At the PBEsol level, trigonal Ga$_3$AgSc$_2$ (P3m1, no. 156) shows a ρ$_{0λ}$ within the basal plane of 24.76 10⁻¹⁶ Ω m², a bulk resistivity × MFP, c direction of 57.35 10⁻¹⁶ Ω m², a ν$_{VRH}$ of 0.247, a polycrystalline longitudinal sound velocity of 5.105 km/s, a polycrystalline shear wave velocity of 2.957 km/s and a Debye temperature from elastic constants of 373.6 K. According to PBEsol, Ir2RhCu (I-4m2) (on the lattice of Ir2RhPt) has a ρ$_{0λ}$ within the basal plane of 5.548 10⁻¹⁶ Ω m² and a bulk resistivity × MFP, c direction of 11.96 10⁻¹⁶ Ω m². According to PBEsol, VMoAs2 (P-3m1) (on the lattice of VMoP2) has a ρ$_{0λ}$ within the basal plane of 13.81 10⁻¹⁶ Ω m² and a bulk resistivity × MFP, c direction of 12.16 10⁻¹⁶ Ω m². According to r²SCAN, NiAs-type TiAs (at 8 GPa) has a ρ$_{0λ}$ within the basal plane of 16.37 10⁻¹⁶ Ω m² and a bulk resistivity × MFP, c direction of 8.802 10⁻¹⁶ Ω m². According to r²SCAN, tetragonal InCuNi$_2$ (I4/mmm, no. 139) has a ρ$_{0λ}$ within the basal plane of 13.65 10⁻¹⁶ Ω m² and a bulk resistivity × MFP, c direction of 6.620 10⁻¹⁶ Ω m². According to PBEsol, tetragonal Pd$_2$CaGeSi (I4mm, no. 107) has a ρ$_{0λ}$ within the basal plane of 10.79 10⁻¹⁶ Ω m², a bulk resistivity × MFP, c direction of 11.96 10⁻¹⁶ Ω m², a ν$_{VRH}$ of 0.348, a polycrystalline longitudinal sound velocity of 4.838 km/s, a polycrystalline shear wave velocity of 2.336 km/s and a Debye temperature from elastic constants of 300.2 K. According to PBEsol, rhombohedral AgPdN$_2$ (R-3m, no. 166) (on the lattice of PdAgO2) has a ρ$_{0λ}$ within the basal plane of 9.563 10⁻¹⁶ Ω m² and a bulk resistivity × MFP, c direction of 10.93 10⁻¹⁶ Ω m². According to PBEsol, trigonal Zn$_2$ZrLaSb$_2$ (P-3m1, no. 164) has a ρ$_{0λ}$ within the basal plane of 16.23 10⁻¹⁶ Ω m², a bulk resistivity × MFP, c direction of 16.70 10⁻¹⁶ Ω m², a ν$_{VRH}$ of 0.361, a polycrystalline longitudinal sound velocity of 3.725 km/s, a polycrystalline shear wave velocity of 1.736 km/s and a Debye temperature from elastic constants of 206.4 K. According to PBEsol, tetragonal RuW$_2$Ta$_2$ (I4/mmm, no. 139) has a ρ$_{0λ}$ within the basal plane of 9.661 10⁻¹⁶ Ω m², a bulk resistivity × MFP, c direction of 13.64 10⁻¹⁶ Ω m², a ν$_{VRH}$ of 0.336, a polycrystalline longitudinal sound velocity of 4.932 km/s, a polycrystalline shear wave velocity of 2.450 km/s and a Debye temperature from elastic constants of 325.1 K. At the PBEsol level, ScSi2 (P6/mmm) shows a ρ$_{0λ}$ within the basal plane of 7.160 10⁻¹⁶ Ω m² and a bulk resistivity × MFP, c direction of 11.25 10⁻¹⁶ Ω m². At the PBEsol level, rhombohedral CuPt$_3$Ca$_2$ (R-3m, no. 166) shows a ρ$_{0λ}$ within the basal plane of 13.25 10⁻¹⁶ Ω m², a bulk resistivity × MFP, c direction of 14.17 10⁻¹⁶ Ω m², a ν$_{VRH}$ of 0.308, a polycrystalline longitudinal sound velocity of 4.295 km/s, a polycrystalline shear wave velocity of 2.261 km/s and a Debye temperature from elastic constants of 289.0 K. At the r²SCAN level, hexagonal AlAgZr (P-6m2, no. 187) shows a ρ$_{0λ}$ within the basal plane of 19.32 10⁻¹⁶ Ω m² and a bulk resistivity × MFP, c direction of 10.73 10⁻¹⁶ Ω m². At the r²SCAN level, tetragonal Cu$_2$TiSb (P4/mmm, no. 123) shows a ρ$_{0λ}$ within the basal plane of 11.72 10⁻¹⁶ Ω m² and a bulk resistivity × MFP, c direction of 20.52 10⁻¹⁶ Ω m². According to SG4, tetragonal Cu$_2$AgNi (P4mm, no. 99) has a ρ$_{0λ}$ within the basal plane of 8.373 10⁻¹⁶ Ω m² and a bulk resistivity × MFP, c direction of 9.591 10⁻¹⁶ Ω m². At the PBEsol level, trigonal Ni$_2$LaMgGe$_2$ (P-3m1, no. 164) shows a ρ$_{0λ}$ within the basal plane of 10.51 10⁻¹⁶ Ω m², a bulk resistivity × MFP, c direction of 17.86 10⁻¹⁶ Ω m², a ν$_{VRH}$ of 0.276, a polycrystalline longitudinal sound velocity of 5.095 km/s, a polycrystalline shear wave velocity of 2.832 km/s and a Debye temperature from elastic constants of 363.5 K. According to PBEsol, tetragonal PtAg$_2$SrGe (I4mm, no. 107) has a ρ$_{0λ}$ within the basal plane of 15.54 10⁻¹⁶ Ω m², a bulk resistivity × MFP, c direction of 11.84 10⁻¹⁶ Ω m², a ν$_{VRH}$ of 0.356, a polycrystalline longitudinal sound velocity of 3.617 km/s, a polycrystalline shear wave velocity of 1.710 km/s and a Debye temperature from elastic constants of 209.1 K. According to PBEsol, Ca2Pt3Sb (R-3m) has a ρ$_{0λ}$ within the basal plane of 20.97 10⁻¹⁶ Ω m², a bulk resistivity × MFP, c direction of 9.249 10⁻¹⁶ Ω m², a ν$_{VRH}$ of 0.306, a polycrystalline longitudinal sound velocity of 4.232 km/s, a polycrystalline shear wave velocity of 2.239 km/s and a Debye temperature from elastic constants of 276.7 K. According to r²SCAN, IrRhCu2 (P4mm) has a ρ$_{0λ}$ within the basal plane of 9.004 10⁻¹⁶ Ω m² and a bulk resistivity × MFP, c direction of 11.25 10⁻¹⁶ Ω m². At the r²SCAN level, rhombohedral CaSr$_2$ (R-3m, no. 166) shows a ρ$_{0λ}$ within the basal plane of 18.97 10⁻¹⁶ Ω m² and a bulk resistivity × MFP, c direction of 16.46 10⁻¹⁶ Ω m². According to r²SCAN, BaZn2Sb (P4mm) has a ρ$_{0λ}$ within the basal plane of 28.47 10⁻¹⁶ Ω m² and a bulk resistivity × MFP, c direction of 19.39 10⁻¹⁶ Ω m². At the r²SCAN+rVV10 level, hexagonal AlAuHf (P-6m2, no. 187) shows a ρ$_{0λ}$ within the basal plane of 16.19 10⁻¹⁶ Ω m² and a bulk resistivity × MFP, c direction of 10.46 10⁻¹⁶ Ω m². According to PBEsol, tetragonal AgRuSr$_2$Si$_2$ (P-4m2, no. 115) has a ρ$_{0λ}$ within the basal plane of 21.00 10⁻¹⁶ Ω m², a bulk resistivity × MFP, c direction of 25.86 10⁻¹⁶ Ω m², a ν$_{VRH}$ of 0.156, a polycrystalline longitudinal sound velocity of 3.432 km/s, a polycrystalline shear wave velocity of 2.192 km/s and a Debye temperature from elastic constants of 250.5 K. At the r²SCAN level, hexagonal AlAuNb (P-6m2, no. 187) shows a ρ$_{0λ}$ within the basal plane of 15.87 10⁻¹⁶ Ω m², a bulk resistivity × MFP, c direction of 19.04 10⁻¹⁶ Ω m² and a total-energy difference E − E_P63/mmc of 33.18 meV atom⁻¹. At the PBEsol level, TiS (P63/mmc) shows a ρ$_{0λ}$ within the basal plane of 14.95 10⁻¹⁶ Ω m² and a bulk resistivity × MFP, c direction of 14.52 10⁻¹⁶ Ω m².